Computed values

Task: estimate the r2SCAN-D4//ωB97X-D3(BJ) result for the F-loss channel forming RuFCl2⁻ in DEA to gaseous RuF2Cl2 (remark: not checked against measurements; a ground state's spin is unsure).
Answer: thermochemical reaction threshold ΔE(0 K) 0.27 eV

Task: estimate the PBE0-D3(BJ)//ωB97X-D3(BJ) result for the gas-phase dissociative ionization e⁻ + CH2=CMeCOOMe → CH3C(CH2)C(O)OCH2 + H⁺ + 2 e⁻ (parent molecule: methyl methacrylate) (remark: a structure keeps a stray imaginary mode).
Answer: thermochemical reaction threshold ΔE(0 K) 17.65 eV

Task: estimate the r2SCAN-D4//ωB97X-D3(BJ) result for the electron-induced dipolar dissociation of gaseous OsO3F2 into F⁻ and OsO3F⁺ (remark: not checked against measurements).
Answer: thermochemical reaction threshold ΔE(0 K) 9.41 eV

Q: What does ωB97M-V//ωB97X-D3(BJ) give for the gas-phase ion-pair formation e⁻ + SiOI → SiI⁺ + O⁻ + e⁻ (remark: not checked against measurements)?
A: The thermochemical reaction threshold ΔE(0 K) is 11.23 eV.